DFT results

Calculations on Cmcm Sr2Ta2O7(010) on Pm-3m SrTiO3(110) with r2SCAN+rVV10 yield an ideal work of separation (W_sep) of 1.08 J/m^2, a minimum distance across the interface d_min of 2.39 angstrom and an interface dipole (ID) of -0.31 eV. Calculations on the zirconium nitride (001) (rock salt type)/titanium nitride (001) interface with r2SCAN+rVV10 yield a separation work of 1.40 J/m^2, a W_ad (capped at 2γ_metal) of 1.40 J/m^2, a wetting angle θ of 102 deg and a separation between the metal and substrate slabs of 2.52 angstrom. Calculations on Fm-3m YSe(100) on P-4m2 AlGaAs2(001) [zincblende (100)] with r2SCAN+rVV10 (remark: this method failed a lab check: work of separation) yield an ideal work of separation (W_sep) of 1.23 J/m^2. With r2SCAN+rVV10, we obtain for hexagonal rhenium(0001) on top of monoclinic hafnium triselenide (001) (remark: this method failed a lab check: work of separation) an ideal work of separation (W_sep) of 1.64 J/m^2. With r2SCAN+rVV10, we obtain for rhombohedral indium monoselenide (0001) on top of orthorhombic strontium metavanadate (001) an ideal work of separation (W_sep) of 0.25 J/m^2, a minimum distance across the interface d_min of 3.11 angstrom and an interface dipole (ID) of 0.05 eV. With r2SCAN+rVV10, we obtain for zinc-blende silver iodide (110) on top of tetragonal HgCdTe₂(100) [zincblende (110)], coincidence cell 2 an ideal work of adhesion of 0.55 J/m^2, a closest atomic contact across the interface of 2.72 angstrom and an interfacial dipole step Δ_dip of 0.47 eV. Calculations on body-centered cubic molybdenum(110) on top of ζ-Fe2N-type ditungsten carbide (111) with r2SCAN+rVV10 yield an ideal work of separation (W_sep) of 5.08 J/m^2, a minimum distance across the interface d_min of 2.17 angstrom and a ΔΦ (film relative to the substrate) of 0.21 eV. With r2SCAN+rVV10, we obtain for tetragonal Ti₃Ge(110) on top of hexagonal cadmium selenide (112̄0) (remark: this method failed a lab check: work of separation) an ideal work of separation (W_sep) of 1.59 J/m^2. Calculations on the vanadium pentoxide (001) (shcherbinaite type)/silver(111) interface with r2SCAN+rVV10 (remark: this method failed a lab check: a work of adhesion's change between two substrates) yield a separation work of 0.83 J/m^2, a W_ad (capped at 2γ_metal) of 0.83 J/m^2 and a wetting angle θ of 109 deg. Calculations on the Al-terminated titanium aluminum carbide 312 (0001) (312 MAX type)/scandium trialuminide (111) interface with r2SCAN+rVV10 yield a separation work of 2.35 J/m^2, a W_ad (capped at 2γ_metal) of 2.35 J/m^2, a wetting angle θ of 56 deg and a separation between the metal and substrate slabs of 2.39 angstrom. With r2SCAN+rVV10, we obtain for the magnesium aluminate (001) (spinel type)/tantalum(110) interface (remark: this method failed a lab check: a work of adhesion's change between two substrates) a separation work of 0.96 J/m^2, a W_ad (capped at 2γ_metal) of 0.96 J/m^2 and a wetting angle θ of 132 deg. With r2SCAN+rVV10, we obtain for CsCl-type HoMg(100) on top of cubic calcium(100) an ideal work of separation (W_sep) of 1.37 J/m^2, a minimum distance across the interface d_min of 3.54 angstrom and a ΔΦ (film relative to the substrate) of 0.19 eV. Calculations on Cmce Ga(001) on P-6m2 GaSe(0001) with r2SCAN+rVV10 (remark: this method failed a lab check: work of separation) yield an ideal work of separation (W_sep) of 0.31 J/m^2. With r2SCAN+rVV10, we obtain for Pm-3m HfRu(100) on Pnma NiSi(001) an ideal work of separation (W_sep) of 4.61 J/m^2, a minimum distance across the interface d_min of 2.31 angstrom and a ΔΦ (film relative to the substrate) of -0.64 eV. With r2SCAN+rVV10, we obtain for rhombohedral iridium trifluoride (011̄2) on top of cubic gallium phosphide (110) an ideal work of separation (W_sep) of 1.85 J/m^2, a minimum distance across the interface d_min of 1.93 angstrom and an interface dipole (ID) of 2.20 eV. With r2SCAN+rVV10, we obtain for the yttrium orthovanadate (100) (zircon type)/titanium(0001) interface (remark: this method failed its lab check) a separation work of 2.65 J/m^2, a W_ad (capped at 2γ_metal) of 2.65 J/m^2 and a wetting angle θ of 84 deg.